DFT results

transition-state theory on rev-vdW-DF2//r2SCAN+rVV10 predicts that the reaction N-H* + MoOF4 → N-MoOF3* + HF on β-Si3N4(0001) with 6.0 × 10¹⁴ cm⁻² OH and 6.0 × 10¹⁴ cm⁻² NH (A = 1.50 nm², P = 10 Pa) (remark: this method missed its lab check on sticking probabilities; a lower path may exist; includes a surface proton's move; other bonds change too; the slab has a lower form; with estimated vibrations) has a log₁₀ of the net reaction rate per surface site (s⁻¹) at 150 °C, side reactions ignored of -17.4, a log₁₀ of the net reaction rate per surface site (s⁻¹) at 250 °C, side reactions ignored of -14.1, a log₁₀ of the net reaction rate per surface site (s⁻¹) at 350 °C, side reactions ignored of -11.8 and a log₁₀ of the net reaction rate per surface site (s⁻¹) at 450 °C, side reactions ignored of -10.1.
transition-state theory on rev-vdW-DF2//r2SCAN+rVV10 gives the reaction C4H12NOSi* + H* → C4H13NOSi at a full inhibitor layer of bis(dimethylamino)dimethylsilane (bound by SiMe2(NMe2)2 + H* → SiC4H12N* + C2H7N; 1.8 per nm²) on amorphous Al2O3 with 7.2 OH per nm² (1.11 nm² cell) (remark: r2SCAN+rVV10 missed its lab check on layers' densities and losses; one patch of a glass that a learned potential made; the slab has a lower form) a log₁₀ of the net reaction rate per surface site (s⁻¹) at 150 °C, side reactions ignored of 2.1, a log₁₀ of the net reaction rate per surface site (s⁻¹) at 250 °C, side reactions ignored of 5.4, a log₁₀ of the net reaction rate per surface site (s⁻¹) at 350 °C, side reactions ignored of 7.7 and a log₁₀ of the net reaction rate per surface site (s⁻¹) at 450 °C, side reactions ignored of 9.2.
transition-state theory on optB88-vdW//r2SCAN+rVV10 predicts that the reaction HfCp2Me2 → C12H15Hf* + H* (by C-H scission; HfCp2Me2 = bis(cyclopentadienyl)dimethylhafnium) on bare W(110) (1.13 nm² cell, gas at 10 Pa) (remark: r2SCAN+rVV10 missed its lab check on sticking probabilities; a higher saddle may lie on the way; a lower path may exist; other bonds change too; the adsorbed molecule has a nearly broken bond; with estimated vibrations) has a log₁₀ of the net reaction rate per surface site (s⁻¹) at 150 °C, side reactions ignored of -12.9, a log₁₀ of the net reaction rate per surface site (s⁻¹) at 250 °C, side reactions ignored of -7.9, a log₁₀ of the net reaction rate per surface site (s⁻¹) at 350 °C, side reactions ignored of -4.5 and a log₁₀ of the net reaction rate per surface site (s⁻¹) at 450 °C, side reactions ignored of -2.0.
transition-state theory on r2SCAN+rVV10 predicts that the reaction O-[C3H9Si]* + HfI4 → O-HfI3* + [C3H9Si]I at a full inhibitor layer of (dimethylamino)trimethylsilane (bound by SiMe3(NMe2) + H* → SiC3H9* + C2H7N; 2.8 per nm²) on a-SiO2 with a surface OH coverage of 4.1 per nm² (A = 1.45 nm², P = 10 Pa) (remark: not checked against measurements; one patch of a glass that a learned potential made; the slab has a lower form; with estimated vibrations) has a log₁₀ of the net reaction rate per surface site (s⁻¹) at 150 °C, side reactions ignored of -20.0, a log₁₀ of the net reaction rate per surface site (s⁻¹) at 250 °C, side reactions ignored of -16.4 and a log₁₀ of the net reaction rate per surface site (s⁻¹) at 350 °C, side reactions ignored of -13.9.